DFT results

Calculations on the (11-20) facet of Sc4SnC2Se (space group P-6m2) (8.5 Å film) with mTASK yield an electron affinity (EA) of 2.7 eV.
Calculations on KVCl6 (space group Imm2) with DFT-PBEsol (remark: doubtful) yield an electron effective mass m* of 1.55 m0.
With DFT-PBEsol, we obtain for the (010) facet of MgSnPAs (space group Cc) (4.2 Å film) a surface energy per unit area of 0.6 J m-2.
With RS-DDH, we obtain for substitutional Ti on the Sn site (Ti_Sn) in BaLa2SnO6 (space group P21/c) (1 in 4) a calculated largest spacing between adjacent energy levels near the Fermi level of 5.611 eV and a calculated HOMO-LUMO gap of 5.611 eV.
With DFT (r2SCAN), we obtain for FePt6Cu (space group P4/mmm) an electronic DOS in a window of about ±0.4 eV centered on the Fermi energy of 0.767 states/eV per atom, a spin polarisation in the vicinity of the Fermi level of -5.52 % and a largest local magnetic moment (spin contribution) of 3.570 μB.
Calculations on the (101) facet of Co5Si (space group P4/mmm) (5.0 Å film) with DFT (LDA) (remark: doubtful: it includes the strain energy of another functional's geometry) yield a surface energy per unit area of 3.1 J m-2.
Calculations on a neutral In vacancy (4-fold site) in ScPd2In7 (space group I4/mmm) (30-atom cell) with DFT (r2SCAN) yield a largest host-atom relaxation distance of 0.157 angstrom.
Calculations on CdHg5STe5 (space group Cm) with DFT-PBEsol yield a calculated HOMO-LUMO gap of 0.000 eV.
Calculations on As substituting for Te (site 1 of 4) in MgBeCd2Te4 (space group P1) (1 in 16) with DFT-PBEsol yield a substitution energy of 1.5 eV.
Calculations on substitutional Zn on the Al site (Zn_Al) (next to 5 As and 1 P) in GaAl6P3As4 (space group C2/m) (1 in 18) with hybrid DFT (HSE06) (remark: doubtful: it includes the strain energy of another functional's geometry) yield a substitution energy of 0.8 eV.
With DFT-PBEsol, we obtain for MgYAuCu (space group F-43m) (remark: without LO-TO splitting) a maximum zone-center phonon frequency (no LO-TO splitting) of 226 cm-1.
With hybrid DFT (HSE06), we obtain for the (10-10) facet of Y2RhGa3 (space group P63/mmc) (9.4 Å film) an electronic DOS in a window of about ±0.2 eV centered on the Fermi energy of 0.350 states/eV per atom.
With DFT (r2SCAN), we obtain for a film with its surfaces parallel to the (100) planes of TiPd (about 11 Å thick, with Au for the outermost Pd) a work function of 4.6 eV.
With DFT (r2SCAN), we obtain for the (100) facet of TaPd3 (space group P21/m) (9.5 Å film) a surface energy per unit area of 2.0 J m-2.
Calculations on gallium monochloride (space group C2/m) with vdW-DF3-opt2 yield a calculated largest spacing between adjacent energy levels near the Fermi level of 0.315 eV and a calculated HOMO-LUMO gap of 0.315 eV.
With hybrid DFT (HSE06), we obtain for a neutral Sn vacancy in CuSnBiSe3 (space group P21/m) (24-atom cell) a calculated HOMO-LUMO gap of 0.000 eV and a largest local magnetic moment (spin contribution) of 0.000 μB.
With DFT-PBEsol, we obtain for the (110) facet of Sc4AgZn (space group P4/mmm) (9.2 Å film) a work function of 3.3 eV.
Calculations on the (110) facet of B2PAs (space group I-42d) (8.2 Å film) with DFT (r2SCAN) yield an ionisation energy of 5.7 eV.
With MS0, we obtain for the (100) facet of PdAgO2 (space group C2/m) (17.2 Å film) an electron affinity (EA) of 3.9 eV.
With DFT-PBEsol, we obtain for Sb substituting for Co in CuCoSnS4 (space group Imma) (1 in 4) (remark: doubtful) a substitution energy of 1.2 eV.
Calculations on substitutional Sn on the Ge site (Sn_Ge) (site 2 of 3) in SiGe (space group C2) (1 in 15) with hybrid DFT (HSE06) yield a calculated largest spacing between adjacent energy levels near the Fermi level of 1.002 eV and a calculated HOMO-LUMO gap of 1.002 eV. Experiment gives Si0.5Ge0.5 (alloy, amorphous) an optical gap of 1.43 eV (film, hydrogenated a-Si,Ge:H, about 50 at.% Ge, magnetron sputtered, Tauc plot).
With MS-B86bl, we obtain for the (11-20) facet of InAl2PSb2 (space group P3m1) (10.7 Å film) an ionisation energy of 4.8 eV.
Calculations on HfTiNi2 (space group R-3m) with DFT-PBEsol yield a C13 of 111.5 GPa, a C33 of 169.5 GPa, a C44 of 48.11 GPa, a VRH Poisson's ratio of 0.340, a polycrystalline longitudinal sound velocity of 4.763 km/s and a polycrystalline transverse sound velocity of 2.348 km/s.
Calculations on a film with its surfaces parallel to the (11-20) planes of ScAuIn (about 9 Å thick) with DFT (LDA) yield a calculated band gap of 0.0 eV.